C on Si's site next to Zn on Si's site in diamond cubic Si [Fd-3m] (net spin 2 μB at charge 0 and 1 μB at charge -1) was studied in HSE06 (remark: the spin is unsure), where its (0/-) charge transition level above the VBM equals 0.35 eV and its (0/-) charge transition level below the CBM equals 0.79 eV.

The (Si_N–V_N) defect complex in β-silicon nitride (3-fold Si-coordinated N site (mean distance 1.74 Å) and 3-fold Si-coordinated N site (mean distance 1.74 Å), total magnetic moment 0 μB for q = 0 and 1 μB for q = -1, metastable configuration for q = 0) was studied in DD-r2SCAN (remark: one charge is never the lowest (negative U)), where its (0/-) charge transition level above the VBM equals 3.40 eV and its (0/-) charge transition level below the CBM equals 3.55 eV.

The point defect Br_O in triclinic ordered Hf0.5Zr0.5O2 [P-1] (at the 2i position of the ordered alloy, a site surrounded by 1 Hf, 2 Zr and 1 O atoms at 2.20 Å on average) was studied in HSE06 (remark: the host's gap may be too narrow; this method missed its lab check), where its (+/0) charge transition level above the VBM equals 4.90 eV and its (+/0) charge transition level below the CBM equals 0.55 eV.

Within HSE06, the point defect Cr_i in orthorhombic tantalum(V) nitride [Cmcm] (remark: a lower state may be missing; less sure for a partly filled d or f shell; this method missed its lab check) is found to have a (3+/2+) charge transition level above the VBM of 0.86 eV, a (3+/2+) charge transition level below the CBM of 1.41 eV, a (2+/+) charge transition level above the VBM of 2.26 eV and a (2+/+) charge transition level below the CBM of 0.01 eV.

Within r2SCAN with HSE06 band edges, the point defect P_O in tetragonal rutile tin dioxide (remark: the host's gap may be too narrow; this method missed its lab check) is found to have a (+/0) charge transition level above the VBM of 2.72 eV and a (+/0) charge transition level below the CBM of 0.13 eV.

Within G₀W₀@r2SCAN + r2SCAN relaxation energies, the point defect Sb_Si in zircon-type hafnium silicate (remark: a charge may not be stable; the host's gap may be too narrow; not converged with the cell's size; not checked against measurements) is found to have a (+/0) charge transition level above the VBM of 4.23 eV and a (0/-) charge transition level above the VBM of 4.24 eV.

Within DD-RSH-CAM, Ag on Al's site in InAl3P4 [P-43m] (an ordered alloy) (remark: less sure for a partly filled d or f shell) is found to have a (+/0) charge transition level above the VBM of 0.23 eV, a (+/0) charge transition level below the CBM of 2.32 eV, a (0/-) charge transition level above the VBM of 0.87 eV, a (0/-) charge transition level below the CBM of 1.68 eV, a (-/2-) charge transition level above the VBM of 1.29 eV and a (-/2-) charge transition level below the CBM of 1.26 eV.

Within HSE06, Sb on Al's site in zinc-blende AlAs [F-43m] is found to have a (2+/+) charge transition level above the VBM of 0.96 eV, a (2+/+) charge transition level below the CBM of 1.13 eV, a (+/0) charge transition level above the VBM of 1.39 eV and a (+/0) charge transition level below the CBM of 0.70 eV.

a single interstitial La atom in a-Al2O3 (averaged over the lowest-energy site in each cell) was studied in r2SCAN+rVV10 on r2SCAN geometries (remark: not checked against measurements; a learned potential made the glass; charge or spin leaves the guest in some cells; a charge between them is left out, as it didn't stay on the guest), where its (3+/+) charge transition level above the VBM equals 3.11 eV.

Within r2SCAN+rVV10 with spin–orbit coupling, vanadium on Mo's site in free-standing monolayer 2H-MoTe2 (remark: such values missed their lab check) is found to have a (0/-) charge transition level above the VBM of 0.35 eV, a (0/-) charge transition level below the CBM of 0.69 eV and a vacuum-referenced (0/-1) charge transition level of -4.60 eV.

Within HSE06, interstitial W in 4H-SiC [P63mc] (net spin 0 μB at charge +2 and 1 μB at charge +1) is found to have a (2+/+) charge transition level above the VBM of 1.21 eV and a (2+/+) charge transition level below the CBM of 1.93 eV.

B on Si's site next to a vacancy of Si in zinc-blende SiGe [F-43m] (an ordered alloy, in its lowest form at each charge) was studied in r²SCAN (remark: the spin is unsure; not checked against measurements), where its (0/-) charge transition level above the VBM equals 0.24 eV, its pressure coefficient of ε(0/-1) − EV equals -7 meV/GPa and its pressure coefficient of the energy separation from the (0/-1) level up to the CBM equals -10 meV/GPa.

Within DD-RSH-CAM, As on O's site in cubic Y2O3 [Ia-3] (remark: an unsure finite-size correction; the host's gap may be too wide; this method missed its lab check) is found to have a (5+/3+) charge transition level above the VBM of 3.13 eV and a (5+/3+) charge transition level below the CBM of 3.95 eV.

the Sn-vacancy defect in suspended monolayer SnS with the puckered, black-phosphorus-like structure was studied in r2SCAN+rVV10 (remark: such values missed their lab check), where its (0/2-) charge transition level above the VBM equals 0.83 eV, its (0/2-) charge transition level below the CBM equals 1.04 eV and its vacuum-referenced (0/-2) charge transition level equals -4.12 eV.

Within rev-vdW-DF2, Se adsorbed on free-standing monolayer 1T-PtSe2 (remark: depends on the cell's size; such values missed their lab check) is found to have a (+/0) charge transition level above the VBM of -0.55 eV, a (+/0) charge transition level below the CBM of 1.86 eV, a vacuum-referenced (+1/0) charge transition level of -6.42 eV, a (0/-) charge transition level above the VBM of 1.78 eV, a (0/-) charge transition level below the CBM of -0.48 eV and a vacuum-referenced (0/-1) charge transition level of -4.08 eV.

B on O's site in MgAl2O4 spinel [Fd-3m] was studied in DD-RSH-CAM (remark: an unsure finite-size correction; the host's gap may be too wide), where its (5+/3+) charge transition level above the VBM equals 4.01 eV and its (5+/3+) charge transition level below the CBM equals 5.23 eV.

Within DD-RSH-CAM, the point defect Pb_Ga in rhombohedral indium gallium zinc oxide [R3m] (remark: spin-orbit coupling matters here, and is left out; a lower state may be missing; a charge may not be stable; the host's gap may be too wide; this method missed its lab check) is found to have a (+/0) charge transition level above the VBM of 3.75 eV, a (+/0) charge transition level below the CBM of 0.72 eV, a (0/-) charge transition level above the VBM of 3.89 eV and a (0/-) charge transition level below the CBM of 0.58 eV.

Within DD-RSH-CAM, the point defect As_Y in monoclinic YAl3N4 [Cm] (alloy with ordered site occupancies) is found to have a (2+/0) charge transition level above the VBM of 3.32 eV and a (2+/0) charge transition level below the CBM of 0.95 eV.

Within DD-RSH-CAM, the point defect Ta_i in cubic ordered InAs0.25P0.75 [P-43m] (alloy with ordered site occupancies) (remark: a lower state may be missing; spin-orbit coupling matters here, and is left out; less sure for a partly filled d or f shell; a charge may not be stable; this method missed its lab check) is found to have a (4+/3+) charge transition level above the VBM of 0.37 eV and a (4+/3+) charge transition level below the CBM of 0.81 eV.

Within r2SCAN+rVV10 with spin–orbit coupling, S-for-Zr substitution in a freestanding 1T-phase ZrS2 monolayer (remark: one charge is never the lowest in HSE06 (negative U); such values missed their lab check) is found to have a (+/0) charge transition level above the VBM of -0.61 eV, a (+/0) charge transition level below the CBM of 2.10 eV, a vacuum-referenced (+1/0) charge transition level of -7.37 eV, a (0/-) charge transition level above the VBM of 1.53 eV, a (0/-) charge transition level below the CBM of -0.04 eV and a vacuum-referenced (0/-1) charge transition level of -5.23 eV.

The point defect Ga_N in gallium nitride (total spin moment of 2 μB in the +2 charge state and 3 μB in the +1 charge state) was studied in HSE06, where its (2+/+) charge transition level above the VBM equals 1.21 eV and its (2+/+) charge transition level below the CBM equals 2.01 eV.

I_Se point defect in suspended monolayer 2H-MoSe2 was studied in HSE06 (remark: a charge is only barely stable; such values missed their lab check), where its (0/-) charge transition level above the VBM equals 1.89 eV, its (0/-) charge transition level below the CBM equals 0.09 eV and its vacuum-referenced (0/-1) charge transition level equals -3.83 eV.

Within r²SCAN, N on O's site in amorphous In-Ga-Zn oxide (In:Ga:Zn = 3:1:1) (at an O site originally bonded to Zn at 2.00 Å, Zn at 2.06 Å, In at 2.12 Å, In at 2.21 Å) (remark: a learned potential made the glass; not checked against measurements, and a related check on crystals missed; one site in one model) is found to have a (+/-) charge transition level above the VBM of 0.68 eV.

an adatom of Al on free-standing pentagonal monolayer PdSe2 was studied in rev-vdW-DF2 (remark: such values missed their lab check), where its (+/0) charge transition level above the VBM equals 0.41 eV, its (+/0) charge transition level below the CBM equals 0.98 eV, its vacuum-referenced (+1/0) charge transition level equals -5.19 eV, its (0/-) charge transition level above the VBM equals 0.96 eV, its (0/-) charge transition level below the CBM equals 0.43 eV and its vacuum-referenced (0/-1) charge transition level equals -4.64 eV.

V_Te + V_Te (adjacent, same plane) in freestanding 1L GaTe was studied in r2SCAN+rVV10 with spin–orbit coupling (remark: such values missed their lab check), where its (-/2-) charge transition level above the VBM equals 1.68 eV, its (-/2-) charge transition level below the CBM equals 0.03 eV and its vacuum-referenced (-1/-2) charge transition level equals -3.73 eV.

Within r2SCAN with HSE06 band edges, the point defect Cl_C in cubic diamond (carbon) (remark: an unsure finite-size correction; the host's gap may be too narrow) is found to have a (2+/+) charge transition level above the VBM of 1.49 eV and a (2+/+) charge transition level below the CBM of 3.81 eV.

The point defect Mg_Al in CuAu-I Ga0.5Al0.5As (alloy with ordered site occupancies) was studied in HSE06 + a hydrogenic model with r2SCAN's band mass (remark: not checked against measurements), where its (0/-) charge transition level above the VBM equals 0.04 eV and its (0/-) charge transition level below the CBM equals 1.81 eV.

Within DD-RSH-CAM, the point defect Cd_Si in orthorhombic disilicon dinitride oxide [Cmc21] (remark: the host's gap may be too wide) is found to have a (2+/0) charge transition level above the VBM of 1.70 eV, a (2+/0) charge transition level below the CBM of 6.41 eV, a (0/-) charge transition level above the VBM of 2.33 eV, a (0/-) charge transition level below the CBM of 5.78 eV, a (-/2-) charge transition level above the VBM of 3.08 eV and a (-/2-) charge transition level below the CBM of 5.03 eV.

Within r2SCAN with HSE06 band edges, the point defect Sb_Al in monoclinic Al7BN8 [Cm] (ordered compound, not a random alloy, Wyckoff site 4b, 4 × N at d_avg = 1.90 Å) (remark: a charge may not be stable; the host's gap may be too narrow) is found to have a (2+/+) charge transition level above the VBM of 2.76 eV, a (2+/+) charge transition level below the CBM of 2.33 eV, a (+/0) charge transition level above the VBM of 2.95 eV and a (+/0) charge transition level below the CBM of 2.14 eV.

Within HSE06, a pair of N-on-S defects facing each other across a suspended 2H-MoS2 monolayer (remark: a charge is only barely stable; such values missed their lab check) is found to have a (-/2-) charge transition level above the VBM of 2.20 eV, a (-/2-) charge transition level below the CBM of 0.03 eV and a vacuum-referenced (-1/-2) charge transition level of -4.18 eV.

Within r2SCAN with HSE06 band edges + a hydrogenic model with r2SCAN's band mass, interstitial Na in alpha-Ga2O3 [R-3c] (remark: a lower state may be missing; the host's gap may be too narrow) is found to have a (+/0) charge transition level above the VBM of 4.62 eV and a (+/0) charge transition level below the CBM of 0.02 eV.

Within HSE06, interstitial Ti in rhombohedral YOF [R-3m] (remark: a lower state may be missing; less sure for a partly filled d or f shell; a charge may not be stable; the host's gap may be too narrow; this method missed its lab check) is found to have a (4+/3+) charge transition level above the VBM of 2.18 eV, a (4+/3+) charge transition level below the CBM of 4.45 eV, a (3+/2+) charge transition level above the VBM of 2.31 eV and a (3+/2+) charge transition level below the CBM of 4.32 eV.